DFT-HSE06 run on SrPtZnAl2 [I4mm] (remark: without LO-TO splitting) finished: highest Γ-point phonon frequency = 297 cm^-1
rVV10 run on HfTe₂ [P6₃mc, No. 186] (remark: without LO-TO splitting) finished: highest Γ-point phonon frequency = 175 cm^-1
SevenNet-l3i5 (machine-learned potential) run on NbTaMo4 [Cmm2] (remark: without LO-TO splitting) finished: highest Γ-point phonon frequency = 223 cm^-1
DFT (LDA) run on ordered In₀.₅Al₀.₅P₀.₇₅As₀.₂₅ [R3m, No. 160], (0001) plane strained biaxially by +3% (remark: without LO-TO splitting) finished: highest Γ-point phonon frequency = 434 cm^-1
DFT-PBEsol run on Co₂VNbSb₂ [P4̄m2, No. 115] (remark: without LO-TO splitting) finished: highest Γ-point phonon frequency = 257 cm^-1
DFT-PBEsol run on AlPS₃Se [P1, No. 1], biaxially strained by +1.6% in the (001) plane, cell otherwise fixed (remark: without LO-TO splitting) finished: highest Γ-point phonon frequency = 529 cm^-1
PET-OMAD-S (machine-learned potential) run on NbZnF₆ [P312, No. 149], biaxially strained by +2.4% in the (0001) plane, cell otherwise fixed (remark: without LO-TO splitting) finished: highest Γ-point phonon frequency = 583 cm^-1
DFT-r2SCAN run on AlCuSe₂ [P4₂/m, No. 84] (remark: without LO-TO splitting) finished: highest Γ-point phonon frequency = 436 cm^-1
DFT-r2SCAN run on PbSr₃Se₄ [P4/mmm, No. 123], (001) plane strained biaxially by -1% (remark: without LO-TO splitting) finished: highest Γ-point phonon frequency = 156 cm^-1
PET-OMat-S (machine-learned potential) run on Pt5In [P-62m], -0.8% biaxial strain in the (0001) plane (remark: without LO-TO splitting) finished: highest Γ-point phonon frequency = 169 cm^-1
DFT (LDA) run on In2S2Te [R3m] (remark: without LO-TO splitting) finished: highest Γ-point phonon frequency = 267 cm^-1
DFT-PBEsol run on L12 Rh₃Ta (remark: without LO-TO splitting) finished: highest Γ-point phonon frequency = 227 cm^-1